Crystal; Symmetry; Case; Theory; Remark; Result
lanthanum-doped HfO₂ in the polar Pca2_1 phase, La on 6.25% of cation sites with compensating V_O on 1.56% of O sites; -; (001) film at -2% biaxial strain, one quasi-random Hf30La2O63 cell, lowest unconstrained path found for polarization reversal in 32 formula units; HSE06 on r2SCAN+rVV10 geometries; not checked against measurements; ΔEsw (switching barrier) 31.2 meV per formula unit
water attack on cluster-modeled SiO₂ (SiF₃-OSiH₃) with Si-O bond rupture in aqueous solution; -; 2 further explicit waters, in pure water, associative path; B3LYP-D4/C-PCM; this method missed its lab check; G(top) − G(bottom) at 25 °C for the two points that set the ωB97M-V barrier 34.4 kJ mol⁻¹
Ni3Al; Pm-3m; randomly placed interstitial O atoms, 2.9 per 100 lattice sites, begun with parallel moments, atoms at rest, averaged over directions; PBEsol + Kubo-Greenwood; "not checked against measurements; any ferromagnetism of this host is weak, and may not be real"; "spin-up residual resistivity (spin parallel to the initial moments) 260 micro-ohm cm; single-spin-channel residual resistivity ρ0 (spin antiparallel to the initial magnetisation) 130 micro-ohm cm"
Ti₃SiC₂; P6₃/mmc; Ca(Ti), the lowest of the inequivalent sites; DFT (r2SCAN); -; "net Bader charge of calcium 1.30 e; Ca magnetic moment 0 μB; relaxation volume 12.4 Å3; d_min(Ca-C) 2.44 Å; d_min(Ca-Si) 2.89 Å; d_min(Ca-Ti) 3.14 Å"
amorphous In-Ga-Zn oxide (In:Ga:Zn = 1:3:6); -; O atom (neighbours Zn at 2.04 Å (which has 4 O), Ga at 2.07 Å (5 O), In at 2.17 Å (5 O), In at 2.24 Å (6 O)), defect-free, quenched sample 6; DFT (r2SCAN); "not checked against measurements; a learned potential made the glass"; initial-state O 1s core-level binding energy shift relative to the O average in the defect-free film -0.04 eV
Ga₇AlAs₈; F4̄3m; Cd(Al), an ordered alloy; r2SCAN with HSE06 band edges + a hydrogenic model with r2SCAN's band mass; "spin-orbit coupling matters here, and is left out; this method missed its lab check"; "(0/1-) acceptor level above the valence band 0.04 eV; (0/1-) acceptor level below the conduction band 1.45 eV"
NiSi₂; Fm3̄m; Y(Si), rich limits set by the pure elements or spontaneous vacancies, ignoring other compounds; optB86b-vdW on r2SCAN geometries; not checked against measurements; "Y impurity formation energy in the Ni-rich limit, referenced to bulk Y 0.15 eV; Y impurity formation energy in the Si-rich limit, referenced to bulk Y 0.64 eV"
excess Ru atom in non-crystalline TeO₂; -; charge -1, Fermi level at mid-gap, mean over cells' lowest sites; r2SCAN+rVV10 on r2SCAN geometries; "not checked against measurements; a learned potential made the glass"; "E_sol vs. bulk Ru 1.71 eV; solution energy (atomic Ru reference) -4.97 eV"
Pt₂Si; I4/mmm; freestanding [110]-oriented nanowire, 0.8 nm in diameter,, 18 atoms per repeat, as Pt12Si6; RPBE on rescaled r2SCAN geometries; -; DOS at EF 0.349 states/(eV atom)
strontium-doped HfO₂ in the polar Pca2_1 phase, Sr on 6.25% of cation sites with compensating V_O on 3.12% of O sites; -; clamped to the polar phase's (001) plane at 0% biaxial strain, in its own lowest orientation, one quasi-random Hf30Sr2O62 cell; DFT-LDA; not checked against measurements; energy referenced to the polar Pca21 film 0.0 meV per formula unit
Pd on Ni's site in amorphous Ni50Zr50; -; mean over sites; PBEsol on r2SCAN geometries; "not checked against measurements; a learned potential made the glass; only 2 sites gave a value"; formation energy of the substitutional atom, bulk Pd and Ni references -0.35 eV
reaction HfH(cyclo[CCHCHCHCH])Cp(NH)Cl* → HfH(cyclo[CCHCHCHCH])CpCl* + NH* on Hf/N-terminated HfN(100); -; -; r2SCAN+rVV10//rev-vdW-DF2; "the same calculation in rev-vdW-DF2 missed its lab check; the barrier may be too low, as DFT didn't follow the whole path"; activation energy from the adsorbed reactant 2.18 eV
antipolar Pbca ZrO₂ (010) slab in vacuum (6 cation layers); -; indexed on a 10.1 × 5.3 × 5.1 Å cell, with 5 H2O taken up on each face per 51 Å² cell; LDA on r2SCAN+rVV10 geometries; "the same calculation in r2SCAN+rVV10 missed its lab check; the bare film is only metastable"; ΔE_ads per H₂O vs. the bare slab (exothermic if negative) -1.600 eV
Si(100)-2×1 with the dangling bond of every dimer atom saturated by one H; -; "etch step (*Si)SiI3 → *SiI + SiI2(g) (SiI2 leaving; once the site has reacted with 2 HI), 1.18 nm² cell"; r2SCAN+rVV10; "this method missed its lab check on barriers; may include the relief of strain in an etched pit"; backward barrier from the surface-bound products 0.42 eV
NH₂/NH-terminated β-Si₃N₄(0001) (6.0 NH₂ nm⁻², 6.0 NH nm⁻²); -; "band of the bend of NH bonded to Ru and Si (mixed with the bend of CH bonded to two C and Ru; the higher in wavenumber of 2 such; one mode per cell) at the reacting site after the step N-H* + Ru(EtCp)(dmpd) → N-Ru(EtCp)* + Hdmpd (dmpd = 2,4-dimethylpentadienyl), 1.5 nm² cell"; DFT (PBEsol); "not checked against measurements; the product may have lower forms; rough, from few k-points"; total in-plane IR intensity per cell (both components added) 8.3 km/mol
PdSi; Pnma; freestanding [100]-oriented nanowire, 0.73 nm in diameter,, 16 atoms per repeat, as Pd8Si8, 300 K, current along the wire, by projection on atomic spheres; DFT (r2SCAN); partly reconstructed from the ideal cut; ballistic conductance fraction at undercoordinated sites 97.0 %
MgZn₃Se₄; P4̄3m; Ru(Zn), an ordered alloy; hybrid DFT (HSE06); -; "nearest-neighbor Ru-Se distance (charge state -1) 2.53 Å; Ru displacement from the ideal lattice site, charge state -1 0.00 Å"
step N₂H₄* → NH₂NH* + H* on hfac-precovered Ir(111) (1.9 hfac/nm²); -; 1.61 nm² cell, hfac: hexafluoroacetylacetonate; rev-vdW-DF2; "this method missed its lab check on clean surfaces' barriers; the barrier may be too high, as the path starts above the reactants' lowest state; any barrier to entering the layer is left out"; transition-state level on the energy profile, with the gas-phase reactant as zero -1.20 eV
gas-phase reaction SiClI(CH₃)₂ + HI → SiClI₂CH₃ + CH₄; -; -; CCSD(T)//ωB97X-D3(BJ); "the same calculation in ωB97M-V missed its lab check on activation energies; its basis overbinds saddles with such heavy atoms, so the barrier is probably too low"; Δ‡H at 298 K (singlet PES, referenced to separated reactants) 189.2 kJ mol⁻¹
inward diffusion of N at the Al-terminated NiAl(100) surface; -; 1.5 N atoms/nm², from its most stable site on the surface to that up to 2.15 Å deep; BEEF-vdW on rescaled rev-vdW-DF2 geometries; not checked against measurements; overall activation barrier Ea (not ZPE-corrected) 2.40 eV
a-InGaZnO (In:Ga:Zn = 5:1:3); -; "O atom (bonded to 2 In and 1 Ga; 2.68 Å from the defect) at interstitial H (charge -1; as a hydroxyl; nearest metals In at 2.5 Å, In at 2.6 Å, In at 2.6 Å, Ga at 2.7 Å and Zn at 3.0 Å)"; DFT (r2SCAN); "such values missed their lab check; a learned potential made the glass; it may ionize in a larger cell; metals trap two of the electrons, and in HSE06 such forms are almost never as stable as charge +1"; "¹⁷O quadrupole coupling C_Q (eQV_zz/h) 4.80 MHz; asymmetry parameter η of the electric field gradient tensor 0.43"
InN(0001) 2×2 (N adatoms, H-covered); -; reaction NH2(g) + H* → NH3(g) (abstraction by a radical) at a surface N adatom, 1.30 nm² cell; r2SCAN+rVV10; -; net Bader charge of the reacting H atom at the saddle point 0.50 e
amorphous InGaZnO₄ quenched at 3 K/ps; -; O atom (neighbours Zn at 1.96 Å (which has 4 O), Zn at 2.02 Å (4 O), Zn at 2.09 Å (4 O), In at 2.20 Å (6 O)), defect-free, quenched sample 7, 1 eV broadening, energy scale calibrated to ZnO's measured peak; LAK with a full core hole on r2SCAN geometries; "such values missed their lab check; a learned potential made the glass"; "rising-edge energy at 0.25 Mb in the O K-edge absorption spectrum 531.91 eV; spectral centroid Ec of the oxygen K-edge absorption in the range 528 to 548 eV 538.13 eV; E_peak (O K-edge XAS, peak 1 of 2) 534.0 eV; O K-edge NEXAFS peak energy (2nd peak out of 2) 536.5 eV"
InP; -; nearest-neighbor O(P)–Sn(In) pair, in its lowest form at each charge; hybrid DFT (HSE06); -; "algebraically smallest eigenvalue of Pij, the elastic dipole tensor, in the 0 charge state (positive if the crystal expands) -11.3 eV; intermediate eigenvalue of the elastic dipole tensor in charge state 0 (positive for lattice expansion) -11.3 eV; highest principal component of the elastic dipole tensor, P_max (charge state 0, positive for expansion of the host) 2.2 eV"